Simulation summary

## Th3P4-type Th3Sb4, germanium substituting for antimony (Ge(Sb)), 1/16 substitution
N12 results
substitution energy E_sub: 0.6 eV